DFT results

formula	symmetry	case	theory	remark	result
cubic Rb2WBr6 (111) surface	#225	11.9 Å film	r2SCAN+SOC	-	E_vac − E_F 4.32 eV
monoclinic Sr3Ga2As4	#15	neutral Ga vacancy (VGa), 36-atom cell, from the pure elements	DFT (r2SCAN)	-	defect formation energy 3.11 eV
triclinic CuHgF5	#2	neutral Hg-on-Cu antisite (HgCu), 28-atom cell, from the pure elements	mBEEF	doubtful: it includes the strain energy of another functional's geometry	defect formation energy 2.54 eV
ZnAl2Te4	P-42m	Ga substituting for Zn, 1 in 4	DFT (PBEsol)	doubtful: the moment doesn't fit the electron count, so bands are partly filled on this k-mesh	total spin magnetic moment of the cell 0.878 μ_B; max. atomic spin moment m_s 0.170 μ_B
Ti4AgC3	P63/mmc	Cu substituting for Ag, 16.7% Cu	DFT-LDA	-	DOS within ~0.4 eV of E_F 0.481 states/eV per atom
trigonal Ti4CuNiAl6	#164	-	SevenNet-0 (machine-learned potential)	-	ΔE_f -0.50 eV atom⁻¹
triclinic MnBi2S4	#2	-	PBEsol+DMFT	not the ground state	largest persistent d-electron local moment in the paramagnet 4.779 μ_B; maximum instantaneous local moment of a d shell 4.802 μ_B
HfCoNiGa	F-43m	Hg substituting for Ga, 1 in 8	PET-OMat-S (machine-learned potential)	-	substitution energy E_sub 1.43 eV